tetragonal ScCuAl4 (I4/mmm); DFT-r2SCAN; calculated density 3.81 g/cc; formation energy with respect to competing phases 27 meV per atom; DOS(EF) 0.22 per eV per atom
monoclinic Fe4CoNi (C2/m); DFT-r2SCAN; calculated density 8.22 g/cc; formation energy with respect to competing phases 82 meV per atom; cohesive energy per atom 4.71 eV atom⁻¹; DOS(EF) 0.95 per eV per atom
Cs2Te2S (P21); r2SCAN+rVV10; calculated density 4.55 g/cc; formation energy with respect to competing phases 20 meV per atom; cohesive energy per atom 2.89 eV atom⁻¹
NaB7PO2N7F2 (P-1); r2SCAN+rVV10; calculated density 2.00 g/cc; formation energy with respect to competing phases 41 meV per atom; cohesive energy per atom 6.25 eV atom⁻¹
Ti6Sn2O (P-3m1); DFT-r2SCAN; calculated density 6.19 g/cc; formation energy with respect to competing phases -25 meV per atom; cohesive energy per atom 5.08 eV atom⁻¹; DOS(EF) 0.72 per eV per atom
tetragonal AgHg2AlTe4 (I-42m); r2SCAN+rVV10; calculated density 6.70 g/cc; formation energy with respect to competing phases 2 meV per atom; cohesive energy per atom 2.58 eV atom⁻¹
cubic MgAg7 (Fm-3m); revTPSS; calculated density 9.61 g/cc; DOS(EF) 0.30 per eV per atom
monoclinic Zn3W3O8 (Cm); r2SCAN+U; calculated density 9.23 g/cc; formation energy with respect to competing phases 119 meV per atom